Q: What does HSE06 give for an interstitial H atom near the interface of a GeO2 layer on Ge(001) (host a-GeO2, depth from interface 1: 3.7 Å, bonded neighbors: 1 O at q = +1, 1 O at q = -1) (remark: one site in one model; the H stays a proton, with its electrons on the stack's own atoms; this method missed its lab check)?
A: The transition level above valence band of Ge (+1/0) is 0.61 eV, the transition level below conduction band of Ge (+1/0) is 0.06 eV, the transition level above valence band of amorphous GeO2 (+1/0) is 4.05 eV and the transition level below conduction band of amorphous GeO2 (+1/0) is 1.14 eV.

Task: estimate the HISS result for an O vacancy near the interface of Al2O3 on Ge(001) (1.4 Å into the amorphous Al2O3 from interface 1, the upper (001) face of Ge against Al2O3, at a site bonded to 1 Al + 1 Ge) (remark: one site in one model; one charge is only metastable; includes a wider rearrangement of the stack; the carrier is trapped on other atoms nearby; the same calculation in HSE06 missed its lab check).
Answer: transition level above valence band of Ge (+1/0) -0.14 eV